Calculated properties

monoclinic ZrO2 (space group P21/c), N on O's site next to interstitial H, charge -1, spin 1/2, on the O site with 3 Zr at a mean 2.09 Å, about C1 symmetry, nucleus: Zr with 7 O at 2.05 to 2.30 Å, 5.77 Å from the atom with the most spin by HSE (remark: not checked against measurements; this charge is never the stable one) → quadrupole coupling eQVzz/h of ⁹¹Zr -25.0 MHz, field-gradient asymmetry η 0.25
bixbyite In2O3 (space group Ia-3), V_In, charge +2, spin 3/2, on the In site with 6 O at a mean 2.19 Å, about C2 symmetry, nucleus: O with 1 O at 1.31 Å and 1 In at 2.47 Å, 3.51 Å from the atom with the most spin, mean of 2 alike by PBEsol on HSE06 geometries (remark: a lower, rearranged state exists; the state is in doubt; the ground state is unsure; not a gapped ground state in this method) → isotropic ¹⁷O hyperfine coupling a -8.14 MHz, axial ¹⁷O hyperfine coupling b (A∥ = a + 2b) -23.1 MHz, net spin on the atom (in its Voronoi cell) 0.508 electrons